r2SCAN gives the GaSb(100)–W interface an interface energy per unit area of 1.77 J m-2. r2SCAN+rVV10 with HSE06 band edges gives P-4m2 CdZnTe2(100) [zincblende (110)] on F-43m CdSe(110) a valence band offset of CdZnTe2 with respect to CdSe of 0.749 eV and a conduction band offset of CdZnTe2 with respect to CdSe of 0.888 eV.